Compound	Case	Method	Remark	Energetically favored defect charge across the full bandgap of bixbyite In2O3 [e]
an O vacancy with added S near the interface of amorphous Al2O3 on bixbyite In2O3(001)	0.0 Å into the bixbyite In2O3 from interface 1	HSE06	one site in one model; shallow levels aren't counted	0.00